Calculated properties

| formula | symmetry | case | theory | remark | result |
|---|---|---|---|---|---|
| Lu₄Te₃O₄ | No. 12 | - | B1WC | - | refractive index at 193 nm 2.364; extinction coefficient at 193 nm 1.548 |
| PtSeTe | No. 11 | (010) slab, 5.9 Å thick layer | r²SCAN | doubtful: it includes the strain energy of another functional's geometry | surface energy 0.8 J/m2 |
| Zn₂HgS₃ | No. 36 | - | HSE | - | formation energy -0.7 eV/atom |
| KNa₂NiO₂ | No. 139 | - | GGA-PBEsol | - | lattice constant a 4.630 Å; lattice constant c 9.011 Å; density 3.022 g/cm³; mean distance to the nearest neighbour 2.123 Å; mean distance from Na to its 4 nearest neighbours 2.370 Å |